DFT results

formula & symmetry & case & method & remark & result \\
\hline
Ge3S2Se & P2/m, no. 10 & - & PBEsol & - & density 5.048 g cm⁻³; average distance from each atom to its closest neighbor 2.689 Å; unit cell dimension a 6.625 Å; b 3.824 Å; cell length c 9.374 Å; conventional-cell β 90.02 ° \\
wurtzite MgO & P63mc & - & PBEsol+D3 & - & hole eff. mass (directional harmonic avg.) 0.823 m_0 \\
ordered W0.5Mo0.5O2 & P-6m2, no. 187 & - & LDA (VWN) & - & calculated smallest valence-to-conduction band gap at the same k-point 1.266 eV \\
MnS & Cmc21 & -1.5% uniaxial strain along [100] & LDA & - & calculated band gap 0.82 eV \\
Ca2TaTiO6 & Fm-3m & - & r2SCAN & doubtful: it includes the strain energy of another functional's geometry & enthalpy of formation -3.28 eV per atom \\
Ge7C & P3m1, no. 156 & - & LDA & doubtful: it includes the strain energy of another functional's geometry & enthalpy of formation 0.36 eV per atom \\
Ge2SbGaTe5 & P3m1, no. 156 & -0.8% biaxial strain in the (0001) plane & PBE & - & density of states within about 0.2 eV of the Fermi energy 0.296 states/eV per atom \\
Cd4SbB3O10 & Cm & - & PBE & - & unit cell dimension a 8.034 Å; b 16.22 Å; cell length c 3.574 Å; density 5.536 g cm⁻³; average distance from each atom to its closest neighbor 1.653 Å; conventional-cell β 100.3 ° \\